Simulation summary

[Ru(C2H3O2)(OH)(H2O)4]⁺(aq), octahedral, doublet, ligand bound by 1 carboxyl O; ligand, in any protonation state: acetate / ωB97M-V/SMD//B3LYP-D4 with 12 explicit outer waters / total outer-water charge (IAO) 0.32 e
[Au(CH2N5)(H2O)](aq), linear, singlet, ligand bound by 1 ring N; ligand, in any protonation state: 5-aminotetrazolate / ωB97M-V/SMD//B3LYP-D4 with 12 explicit outer waters / total outer-water charge (IAO) -0.07 e
[IrCl2(H2O)4]2+ in water, oct., spin mult. 2 / ωB97M-V/SMD//B3LYP-D4 with 12 explicit outer waters / total outer-water charge (IAO) 0.93 e
aqueous [WOF6]²⁻, pentagonal bipyramidal, singlet / ωB97M-V/SMD//B3LYP-D4 with 12 explicit outer waters / total outer-water charge (IAO) -0.34 e
[In(HCO3)(OH)(H2O)4]⁺(aq), octahedral, singlet, ligand bound by 1 O, protonated at O; ligand, in any protonation state: carbonate / ωB97M-V/SMD//B3LYP-D4 with 12 explicit outer waters / total outer-water charge (IAO) 0.39 e
[In(C2H3O3)(H2O)4]2+ in water, octahedral, singlet, ligand bound by 1 alcohol OH and 1 carboxyl O, protonated at coordinated alcohol O; ligand, in any protonation state: glycolate / ωB97M-V/SMD//B3LYP-D4 with 12 explicit outer waters / total outer-water charge (IAO) 0.74 e
[Ge(C2H5O2)(OH)3](aq), tetrahedral, singlet, ligand bound by 1 alcohol O, protonated at alcohol O; ligand, in any protonation state: ethylene glycol / ωB97M-V/SMD//B3LYP-D4 with 12 explicit outer waters / total outer-water charge (IAO) 0.06 e
[SnF(OH)(H2O)2](aq), singlet seesaw complex / ωB97M-V/SMD//B3LYP-D4 with 12 explicit outer waters / total outer-water charge (IAO) -0.04 e
[InCl4(H2O)2]⁻ anion in water, octahedral coordination, spin singlet / ωB97M-V/SMD//B3LYP-D4 with 12 explicit outer waters / total outer-water charge (IAO) 0.00 e
[FeCl(H2O)5]2+ in water, total spin 5/2 in an octahedral environment / ωB97M-V/SMD//B3LYP-D4 with 12 explicit outer waters / total outer-water charge (IAO) 0.83 e
[Cu(C2H2N3)(H2O)2](aq), trigonal planar, singlet, ligand bound by 1 ring N; ligand, in any protonation state: 1,2,3-triazole / ωB97M-V/SMD//B3LYP-D4 with 12 explicit outer waters / total outer-water charge (IAO) -0.03 e
[Cu(C6H5N3)(H2O)5]2+ in water, octahedral, doublet, ligand bound by 1 ring N, protonated at ring N; ligand, in any protonation state: benzotriazole / ωB97M-V/SMD//B3LYP-D4 with 12 explicit outer waters / total outer-water charge (IAO) 0.50 e